Calculated properties

- perovskite polymorph of PbTiO3, (001) film at +2% biaxial strain, space group Amm2: r²SCAN+rVV10 (remark: not checked against measurements) mean bond length of Pb 2.676 Å, shortest bond of Pb 2.409 Å, effective coordination number of Pb 8.6, largest displacement of Pb from its ideal site 0.44 Å, mean bond length of Ti 1.911 Å, shortest bond of Ti 1.833 Å
- interstitial H in amorphous In-Ga-Zn oxide (In:Ga:Zn = 1:2:1), 171-atom sample no. 1, Fermi level at the conduction band minimum, against ½H2: HSE06 (remark: a learned potential made the glass; the activation energy is too high, to judge by measurements) lowest formation energy plus long-range migration barrier (charge +1) 0.53 eV
- amorphous oxide with a metal composition of In:Ga:Zn = 4:2:3, O atom (of a hydroxyl; neighbours Zn at 1.96 Å (which has 3 O), In at 2.08 Å (6 O); H at 0.970 Å; 0.97 Å from the defect) at an O vacancy holding two H (charge +2; as one H on metal and a hydroxyl; the missing O was bonded to 3 In and 1 Zn; nearest metals In at 2.0 Å, Zn at 2.1 Å, In at 2.3 Å, In at 2.7 Å and Ga at 3.1 Å): r2SCAN (remark: such values missed their lab check; a learned potential made the glass) quadrupole coupling C_Q of ¹⁷O -6.63 MHz, field-gradient asymmetry η 0.63
- the reaction CH3CHC(O)CHCHC* → CH2CHC(O)CHCHC* + H* on Rh(211): r²SCAN+rVV10//rev-vdW-DF2 (remark: not checked against measurements; the slab's lower magnetic state isn't used) reaction energy (each species adsorbed separately) -0.47 eV
- Nb in place of Hf at the 180° domain wall on (100) in polar orthorhombic (Pca21) HfO2, with the tetragonal pattern kept and the polar layers in register, charge +1, defect at (0, 0, 0) of the non-polar parent's cell, one defect per 51 Å² of wall, wall moving with oxygen staying in its cation tetrahedron: PBEsol on r²SCAN+rVV10 geometries (remark: not checked against measurements; depends on the cell's width) barrier for the same area of wall without the defect 0.321 eV
- molybdenum disilicide (MoSi2) (I4/mmm), substrate-free layer, 1.36 nm thick, parallel to the (110) plane, 6 atomic layers, 300 K, current along [1-1-1]: RPBE on rescaled r²SCAN geometries (remark: not checked against measurements) ballistic conductance per width 5.59 G₀/nm, ballistic conductance per cross-sectional area 0.316 ×10¹⁵ S/m², ratio to the bulk's ballistic conductance per area 2.17, ratio to the bulk's conductivity (at the same constant relaxation time) 1.30
- OsAl (Pm-3m), interstitial carbon diffusion, at the highest saddle for diffusion in three dimensions, C next to 2 Os and 2 Al: r2SCAN vibrational energy ħω of C in the fixed host (lower of two modes across the path) 70 meV, vibrational energy ħω of C in the fixed host (higher of two modes across the path) 120 meV
- La2Rh2In (P4/mbm), r2SCAN structure: r²SCAN + Boltzmann transport with a constant relaxation time (remark: this method missed its lab check on Hall coefficients for a constant mean free path) ordinary weak-field Hall coefficient at 295 K (negative if electron-like) (field along a) -6.74 ×10⁻¹⁰ m³/C, ordinary weak-field Hall coefficient at 295 K (negative if electron-like) (field along c) -18.7 ×10⁻¹⁰ m³/C, ordinary weak-field Hall coefficient at 295 K (negative if electron-like) (averaged over directions) -10.7 ×10⁻¹⁰ m³/C
- amorphous oxide with a metal composition of In:Ga:Zn = 3:1:2, In atom (bonded to 5 O; 2.90 Å from the defect) at interstitial H (charge +1; as a hydroxyl; nearest metals Zn at 2.5 Å, Ga at 2.5 Å, In at 2.6 Å, In at 2.8 Å and In at 2.9 Å): LAK on r²SCAN geometries (remark: such values missed their lab check, which had only other elements; a learned potential made the glass) quadrupole coupling C_Q of ¹¹⁵In -311 MHz
- reaction TaF5(g) + 4/3 (CH3)2NNH2(g) → TaN(s) + 5/3 HCN(g) + CH4(g) + 5 HF(g): r²SCAN+rVV10//rev-vdW-DF2 (remark: this method missed its lab check, putting depositions too far uphill) electronic reaction energy 4.75 eV, reaction free energy with each gas at 1 bar (200 °C) 0.86 eV, reaction free energy with each gas at 1 bar (300 °C) 0.14 eV, reaction free energy with each gas at 1 bar (400 °C) -0.59 eV
- TaFCl⁻ formation by electron attachment to gas-phase TaFCl2 with loss of a neutral chlorine atom: CCSD(T)//ωB97X-D3(BJ) (remark: not checked against measurements; a ground state's spin is unsure) thermochemical threshold energy at 0 K 3.31 eV
- bond-breaking step RuO3* → RuO2* + O* on carbon-precovered ruthenium (0001), 3.9 C nm⁻², 1.02 nm² cell: RPBE//rev-vdW-DF2 (remark: the search may have missed a lower arrangement of the layer; the top lies below the separated reactants or products) energy of the transition state less that on the clean surface, both relative to the gas 0.59 eV
- [Sb(OH)4]⁻ + H4SiO4 = [Sb(H2SiO4)(OH)2(H2O)]⁻ + H2O (aqueous), ligand, in any protonation state: silicate: r²SCAN-D4/SMD//B3LYP-D4 with no outer waters (remark: not checked against measurements, and ωB97M-V/SMD's mean absolute error on binding constants is 8.1 log units) log10 of the equilibrium constant at 25 °C 3.0
- gas-phase reaction MgCpEt → MgCp + Et: CCSD(T)//PBE0-D3(BJ) (remark: not checked against measurements) bond dissociation enthalpy at 298 K 241.4 kJ/mol
- non-crystalline HfO2 layer over a non-crystalline In2O3 underlayer, In atom (bonded to 4 O at 2.02 to 2.06 Å; 3.6 Å from the defect's centre; 2.7 Å into the amorphous In2O3 from the interface) at an O vacancy with added 2 H (charge +4; 0.3 Å into the amorphous In2O3 from the interface) in a stack: HSE06 ΔSCF (remark: atoms' shifts narrowly missed their lab check; one small model of the interface; includes a wider rearrangement of the stack; atoms move off their sites; the passivant doesn't stay bonded at the defect) core-level In 3d binding-energy shift (relative to the same atom without the defect) 0.70 eV
- neutral Be atom interacting with a neutral Na atom in vacuum, lowest electronic state found, relative to the separate atoms: scalar-relativistic r²SCAN (remark: not checked against measurements) interaction energy (0.05 Å apart) 9150.1 eV, interaction energy (0.07 Å apart) 5873.7 eV, interaction energy (0.1 Å apart) 3532.8 eV, interaction energy (0.125 Å apart) 2494.3 eV, interaction energy (0.15 Å apart) 1836.6 eV, interaction energy (0.2 Å apart) 1088.5 eV